DFT results

Compound & Space group & Theory & Remark & Result \\
\hline
Nb$_{5}$Pt$_{4}$Ru & P4/mmm, No. 123 & DFT (r2SCAN) & metallic, and in good metals electrons carry most of the heat & ratio of bulk modulus to shear modulus 2.44; P-wave velocity V$_{P}$ 5.22 km s⁻¹; shear wave velocity 2.68 km s⁻¹; Debye sound velocity v$_{D}$ 3.01 km s⁻¹; Debye temperature (Θ$_{D}$) 355 K; minimum phonon thermal conductivity 0.92 W m⁻¹ K⁻¹ \\
Ca2PtAu2 & C2/m & DFT (r2SCAN) & - & unscreened plasma frequency 3.71 eV; root-mean-square Fermi velocity 6.66 ×10⁵ m/s; figure of merit ρ$_{0λ}$ 25.1 ×10⁻¹⁶ Ω m²; lowest plasma frequency ω$_{p}$ 3.17 eV; ħω_p (max) 4.40 eV; ρλ along the most favorable axis 18.8 ×10⁻¹⁶ Ω m² \\
Br$_{5}$Fr$_{2}$INb & I4mm, No. 107 & r2SCAN+rVV10 & - & EFG tensor eigenvalue V$_{zz}$ for I 28.1 ×10²¹ V/m²; I quadrupolar asymmetry parameter η$_{Q}$ 0.42; I quadrupolar coupling magnitude 468 MHz; position of the highest-frequency peak in the iodine NQR spectrum 136 MHz \\
Co$_{2}$In$_{9}$K & P6/mmm, No. 191 & DFT (r2SCAN) & - & imaginary dielectric function ε$_{2}$ (interband only) at 3 eV 17; imaginary dielectric function ε$_{2}$ (interband only) at 5 eV 5.6 \\
Li$_{2}$MnS$_{2}$ & Ibam, No. 72 & DFT (r2SCAN) & - & number of 3d electrons per manganese atom in filled states 5.4; normalized first moment of the occupied Mn 3d projected density of states about the VBM -2.43 eV; number of 3p electrons per sulfur atom in filled states 5.2; normalized first moment of the occupied S 3p projected density of states about the VBM -2.65 eV \\
Ba$_{2}$H$_{6}$MnO$_{6}$ & P2$_{1}$/c, No. 14 & r2SCAN+U & - & average spin moment m$_{s}$ per Mn site including the moments it induces 5 μB \\
Cs2HfI5Cl & I4mm & r2SCAN+rVV10 & - & electron effective mass 1.20 m_0 \\
tetragonal O$_{7}$Ru$_{2}$Sr$_{3}$ & - & DFT (r2SCAN) & - & total magnetic moment per atom 0.34 μ_B/atom \\
Pd$_{8}$SbSi$_{2}$ & C2/m, No. 12 & DFT (r2SCAN) & - & unscreened plasma frequency 4.96 eV; root-mean-square Fermi velocity 6.00 ×10⁵ m/s; figure of merit ρ$_{0λ}$ 13.0 ×10⁻¹⁶ Ω m²; lowest plasma frequency ω$_{p}$ 4.16 eV; ħω_p (max) 5.35 eV; ρλ along the most favorable axis 11.4 ×10⁻¹⁶ Ω m² \\
Pt$_{4}$Rh$_{4}$Ti & Cm, No. 8 & DFT (r2SCAN) & - & unscreened free-carrier plasma energy ħω_p 3.84 eV; minimum principal-axis bare plasma energy ħω_p,min 3.60 eV; −Re(ε)/Im(ε) at a wavelength of 633 nm 0.48; solar-weighted absorptance of an optically thick sample 25 %; VLT (10 nm film) 11 %; hyperbolic spectral bandwidth Δ(ħω) 0.00 eV \\
KO$_{5}$SnV & C2/c, No. 15 & DFT (r2SCAN) & - & V–O nearest-neighbor distance 1.71 Å; Sn–O nearest-neighbor distance 1.95 Å; K–O nearest-neighbor distance 2.53 Å \\
HfN$_{4}$NbTi$_{2}$ & P2/m, No. 10 & DFT (r2SCAN) & - & number of 2p electrons per nitrogen atom in filled states 4.2; normalized first moment of the occupied N 2p projected density of states about E$_{F}$ -5.75 eV \\